Task: estimate the DD-r2SCAN result for a N–N defect pair (N_O–N_O) in InGaZnO4 (P2/m) (cations ordered, energetically most favourable configuration at each charge) (remark: the spin is unsure; the supercell may bias an open shell's anisotropy; not checked against measurements).
Answer: gradient of formation energy against tensile biaxial strain, (001) plane, charge +2, p-type limit (EF at VBM) 14 meV/% and formation energy strain slope, uniaxial tension ∥ [100], q = +2, EF − E_VBM = 0 -18 meV/%

Q: What does DD-r2SCAN give for a Ge–O defect pair (Ge_Ga–O_i) in β-Ga2O3 (C2/m) (ground-state structure at each charge state q) (remark: the pair may not be bound; the supercell may bias an open shell's anisotropy; not checked against measurements)?
A: The gradient of formation energy against tensile biaxial strain, (001) plane, charge +2, p-type limit (EF at VBM) is -128 meV/% and the formation energy strain slope, uniaxial tension ∥ [100], q = +2, EF − E_VBM = 0 is -17 meV/%.

Q: What does DFT (r2SCAN) give for a C–N defect pair (C_O–N_O) in baddeleyite-type HfO2 (ground-state structure at each charge state q) (remark: the supercell may bias an open shell's anisotropy; not checked against measurements)?
A: The gradient of formation energy against tensile biaxial strain, (001) plane, charge +2, p-type limit (EF at VBM) is -45 meV/% and the formation energy strain slope, uniaxial tension ∥ [100], q = +2, EF − E_VBM = 0 is -1 meV/%.

Q: What does DD-r2SCAN give for Fe on the Si site in α-quartz SiO2 (ground-state structure at each charge state q) (remark: the supercell may bias an open shell's anisotropy; not checked against measurements)?
A: The biaxial strain coefficient of the formation energy, (001) plane, tensile strain positive, charge state q = 0 is -17 meV/%, the dE_f/dε for uniaxial stress ∥ [100] (ε > 0 in tension, q = 0, min. over orientations) is -15 meV/% and the highest slope of formation energy vs. tensile strain among defect orientations, uniaxial stress along [100], charge 0 is 8 meV/%.

Q: What does hybrid DFT (HSE06) give for a Cu interstitial in alpha-Al2O3 (ground-state structure at each charge state q) (remark: the supercell may bias an open shell's anisotropy; not checked against measurements)?
A: The gradient of formation energy against tensile biaxial strain, (001) plane, charge +3, p-type limit (EF at VBM) is 65 meV/% and the formation energy strain slope, uniaxial tension ∥ [100], q = +3, EF − E_VBM = 0 is 23 meV/%.

Q: What does DD-r2SCAN give for an oxygen divacancy (Vac_O–Vac_O) in monoclinic ZrO2 (ground-state structure at each charge state q) (remark: the supercell may bias an open shell's anisotropy; not checked against measurements)?
A: The gradient of formation energy against tensile biaxial strain, (001) plane, charge -1, p-type limit (EF at VBM) is -56 meV/% and the formation energy strain slope, uniaxial tension ∥ [100], q = -1, EF − E_VBM = 0 is -64 meV/%.

Task: estimate the hybrid DFT (HSE06) result for a magnesium divacancy (Vac_Mg–Vac_Mg) in MgO (Fm-3m) (ground-state structure at each charge state q) (remark: the supercell may bias an open shell's anisotropy; not checked against measurements).
Answer: (dE_f/dε_∥)_min over orientations, (001) biaxial strain, tension positive, q = -2, EF = E_VBM -106 meV/%, largest (most positive) strain derivative of the formation energy among defect orientations, (001) biaxial tension, charge state -2, Fermi level at the valence band maximum -93 meV/%, strain derivative of the defect formation energy for uniaxial stress along [110] (tensile strain positive), charge state -2, EF at the VBM, minimum over defect orientations -88 meV/% and maximum strain derivative of the defect formation energy over orientations, uniaxial tension along [110], charge state -2, Fermi level at the VBM -1 meV/%